{"compound": "trigonal U2Pt5In4", "space_group": "P-3m1, #164", "system": "no spin", "method": "DFT (r2SCAN)", "density ρ [g/cm3]": 13.88, "crystal binding energy relative to isolated atoms [eV per atom]": 4.98, "total density of states (TDOS) at EF [per eV per atom]": 1.614}
{"compound": "cubic Pb2FeWO6", "space_group": "Fm-3m, #225", "method": "DFT (r2SCAN)", "density ρ [g/cm3]": 9.83, "energy above the lowest-energy combination of other phases [meV per atom]": 70, "crystal binding energy relative to isolated atoms [eV per atom]": 5.26, "total density of states (TDOS) at EF [per eV per atom]": 0.20}
{"compound": "triclinic La3Mg2SbO9", "space_group": "P1, #1", "method": "DFT (r2SCAN)", "density ρ [g/cm3]": 6.36, "energy above the lowest-energy combination of other phases [meV per atom]": 15, "crystal binding energy relative to isolated atoms [eV per atom]": 5.98}
{"compound": "orthorhombic NaV2Br2Cl4", "space_group": "Pnn2, #34", "method": "DFT (r2SCAN)", "density ρ [g/cm3]": 3.38, "energy above the lowest-energy combination of other phases [meV per atom]": 62, "crystal binding energy relative to isolated atoms [eV per atom]": 3.60, "total density of states (TDOS) at EF [per eV per atom]": 0.40}